When SrMgCuZn2 (Imm2) is calculated with r²SCAN, the resistivity times mean free path along worst axis is 13.3 ×10⁻¹⁶ Ω m².
We ran r²SCAN+rVV10 on C12H26S2 (P-1) and found that its nearest neighbours (C–H) is 1.09 Å and its nearest neighbours (H–S) is 1.35 Å.
When orthorhombic lanthanum titanium trioxide (Pnma) is calculated with HSE06, the calculated least direct gap is 1.99 eV. When LaTiO3 (Pnma) is measured, the band gap is 0.2 eV (orthorhombic perovskite, Pbnm).
We ran r²SCAN+rVV10 on C9H5N2NiS2 (C2/c) and found that its electrons per atom (filled shells, Ni 3d) is 8.5, its band centre from the valence band top (filled shells, Ni 3d) is -2.74 eV, its electrons per atom (filled shells, C 2p) is 2.6, its band centre from the valence band top (filled shells, C 2p) is -5.78 eV, its electrons per atom (filled shells, N 2p) is 3.5 and its band centre from the valence band top (filled shells, N 2p) is -4.21 eV.
When AgMnO3 (P4/mbm) is calculated with r²SCAN+U, the net magnetic moment is 0.00 μB/atom.
We ran HSE06 on FePd2Se2 (Ibam) and found that its calculated band gap is 0.00 eV.
When RbLi2PuBr6 (R3) is calculated with r²SCAN+rVV10 shifted to the HSE06 gap, the onset of direct absorption at 1 per μm is 4.98 eV, the calculated onset above band gap is 1.58 eV, the onset of direct absorption at 10 per μm is 6.00 eV, the direct absorption at 589 nm is 0.00 per μm and the efficiency of an ideal solar cell 0.5 μm thick by direct absorption is 0.3 %.
We ran HSE06 on Cd(NH3)2F2 (C2/m) and found that its calculated least direct gap is 5.58 eV and its calculated band gap with spin-orbit coupling is 5.29 eV.
We ran r²SCAN+rVV10 on C7H4Cl2O (P21/c) and found that its mean Bader charge (C) is 0.18 e, its mean Bader charge (H) is 0.10 e, its mean Bader charge (O) is -1.17 e and its mean Bader charge (Cl) is -0.22 e.
When Sb-121 Mossbauer data on BaSc2Sb2O (P4/mmm) is calculated with r²SCAN+rVV10, the isomer shift against InSb (Sb) is 0.99 mm/s, the quadrupole coupling (Sb) is -2.88 mm/s, the field gradient Vzz (Sb) is 6.56 ×10²¹ V/m² and the field gradient's asymmetry (Sb) is 0.00.
When CuMnV4O12 (C2) is calculated with r²SCAN+U, the mean Bader charge (Cu) is 1.34 e, the mean Bader charge (Mn) is 1.68 e, the mean Bader charge (V) is 2.31 e and the mean Bader charge (O) is -1.02 e.
When Ba2VO(PO4)2 (C2/c) is calculated with r²SCAN+U, the mean spins with what they induce (V) is 1 μB.
When C11H10ClCuN3O2 (P-1) is calculated with r²SCAN+rVV10, the shear modulus is 7.4 GPa, the Young's modulus is 19.2 GPa, the Poisson ratio is 0.31, the density is 1.90 g/cm³, the hydrostatic bulk modulus is 14.9 GPa and the universal anisotropy index is 4.9.
We ran HSE06 on K2ScUTe4 (P2/m) and found that its calculated band gap is 1.08 eV.
When ScRh4ZnGa2 (P4/mmm) is calculated with r²SCAN, the mean Bader basin volume (Sc) is 9.1 Å³, the mean Bader basin volume (Rh) is 17.2 Å³, the mean Bader basin volume (Zn) is 10.5 Å³ and the mean Bader basin volume (Ga) is 11.9 Å³.
We ran r²SCAN on antiperovskite tetramanganese nitride (Pm-3m) and found that its interband ε2 (3 eV) is 14 and its interband ε2 (5 eV) is 8.0.
We ran r²SCAN on Sc7Au2Se2 (Imm2) and found that its mean Bader charge (Sc) is 1.35 e, its mean Bader charge (Au) is -3.00 e and its mean Bader charge (Se) is -1.72 e.
We ran r²SCAN on Zr4PSe5 (C2/m) and found that its unscreened plasma energy of free electrons is 2.73 eV, its least unscreened plasma energy over polarisations is 1.51 eV, its lowest plasmon is 1.00 eV, its width of clear window above plasmon is 0.00 eV, its sunlight absorbed by an opaque piece is 57 % and its daylight through a 10 nm film is 37 %.
When Ir4PdGa5 (P4/mmm) is calculated with r²SCAN, the states at the Fermi level per eV per atom of its element (Ir 5d) is 0.23, the states at the Fermi level per eV per atom of its element (Pd 4d) is 0.12, the states at the Fermi level per eV per atom of its element (Ga 4s) is 0.063 and the states at the Fermi level per eV per atom of its element (Ga 4p) is 0.098.
We ran r²SCAN+rVV10 on Y(SH)2Cl (P21/m) and found that its electron mass within layers is 0.65 m_e, its electron density of states mass is 0.89 m_e, its effective density of conduction states at 300 K is 2.1e+19 per cm³, its distance to the next conduction band is 0.71 eV, its hole mass is 1.1 m_e and its hole mass within layers is 0.79 m_e.
We ran r²SCAN on Co2NiGaN (P4/mmm) (remark: metallic, and in good metals electrons carry most of the heat) and found that its bulk over shear modulus is 3.20, its longitudinal sound speed is 6.10 km/s, its transverse sound speed is 2.87 km/s, its mean sound speed is 3.22 km/s, its Debye temperature is 440 K and its minimum lattice thermal conductivity is 1.4 W/(m K).
We ran r²SCAN on ScGa4 (Imma) and found that its interband ε2 (0.5 eV) is 117, its interband ε2 (0.75 eV) is 86, its interband ε2 (1 eV) is 63, its interband ε2 (1.25 eV) is 66, its interband ε2 (1.5 eV) is 60 and its interband ε2 (2 eV) is 38.
We ran r²SCAN shifted to the HSE06 gap on Tl2Ni3Se4 (Fmmm) and found that its refractive index at long wavelengths is 3.38, its electronic permittivity is 11.4, its refractive index at 589 nm is 4.29, its birefringence at long wavelengths is 0.066, its birefringence at 589 nm is 0.367 and its onset of direct absorption at 1 per μm is 1.53 eV.
We ran r²SCAN+rVV10 on Sn4Sb3 (R-3m) and found that its plasma frequency is 5.72 eV, its rms Fermi velocity is 10.6 ×10⁵ m/s, its resistivity times mean free path is 17.2 ×10⁻¹⁶ Ω m², its lowest plasma frequency is 4.42 eV, its highest plasma frequency is 6.26 eV and its resistivity times mean free path along best axis is 14.8 ×10⁻¹⁶ Ω m².